Calculated properties

compound & space group & case & method & remark & result \\
\hline
TaWS$_{4}$ & Pmmn & neutral Ta on the W site, 24-atom cell & r2SCAN+SOC & - & electronic DOS in a window of about ±0.4 eV centered on the Fermi energy 0.431 states/eV per atom \\
MoNi$_{2}$Si$_{2}$ & P4/mbm & - & rVV10 & doubtful: it includes the strain energy of another functional's geometry & enthalpy of formation -0.33 eV per atom \\
Ni$_{5}$Cu$_{3}$ & R-3m & neutral Cu on the Ni site (site 2 of 3), 32-atom cell, Ni-rich & DFT (PBEsol) & - & E$_{f}$ -0.20 eV \\
Ga$_{2}$O$_{3}$(1 0 0) surface & Pbcn & 3.7 Å film & r2SCAN+D3(BJ) & - & valence band maximum below the vacuum level 6.84 eV \\
Al3InO4 & Amm2 & - & SG4 & - & average electron effective mass 0.97 mₑ \\
Ru$_{2}$CoNi$_{2}$Al$_{5}$ & P4/mmm & neutral Al on the Ni site, 40-atom cell, from the pure elements & r2SCAN meta-GGA & doubtful & E$_{f}$ 1.40 eV \\
BaCoO$_{2}$ & P3$_{1}$21 & - & r2SCAN meta-GGA & - & magnetic moment per atom 0.75 Bohr magnetons per atom \\
V$_{3}$Mo$_{2}$Ru & P4/mmm & - & MS0 & doubtful: it includes the strain energy of another functional's geometry & enthalpy of formation -0.28 eV per atom \\
Cu$_{2}$MoCl$_{6}$ & R-3 & freestanding sheet, 2 layers & rev-vdW-DF2 & - & WF 5.82 eV \\
GeC$_{3}$ & P-4m2 & - & DFT-LDA & - & mean atomic volume 8.3 Å³ per atom \\
FeCo$_{2}$Pt$_{5}$Ni$_{2}$(1 1 0) surface & P2/m & 9.2 Å film & DFT (PBEsol) & - & magnetic moment per atom 1.01 Bohr magnetons per atom \\
Ti$_{2}$TaMn$_{3}$(1 1 0) surface & P4/mmm & 4.2 Å film & SevenNet-0 (machine-learned potential) & - & surface energy per unit area 2.44 J m-2 \\
Al$_{3}$In$_{2}$GaP$_{4}$As$_{2}$ & Cm & - & MACE-MPA-0 (machine-learned potential) & - & longitudinal acoustic velocity (polycrystalline average) 5.686 km s⁻¹; transverse elastic wave velocity in the polycrystal 3.005 km s⁻¹; elastic-constant Debye temperature T$_{D}$ 349.5 K \\
TaMnFeSn(1 1 0) surface & F-43m & 8.6 Å film & r2SCAN+rVV10 & - & WF 4.62 eV \\
WRuNi2 & P4/mmm & neutral Ni-on-Ru antisite, 32-atom cell, from the pure elements & r2SCAN meta-GGA & - & E$_{f}$ 0.54 eV \\
TaNbRu4Co2 & Pmm2 & - & r2SCAN meta-GGA & - & electronic DOS in a window of about ±0.4 eV centered on the Fermi energy 1.040 states/eV per atom \\